formula & symmetry & system & method & mean density of states in a window of roughly ±0.2 eV centred on EF [states/eV per atom] \\
\hline
MoPt5(10-10) surface & P-62m & 4.1 Å slab & HSE06 & 0.916 \\
θ-Al2Cu & I4/mcm & (101) surface, 7.5 Å film & PBEsol & 0.332 \\
Y2CuTe(110) surface & Cmcm & 7.9 Å slab & LDA & 1.122 \\
Nb8Ni(110) surface & I4/mmm & 20.3 Å slab & HSEsol & 0.841 \\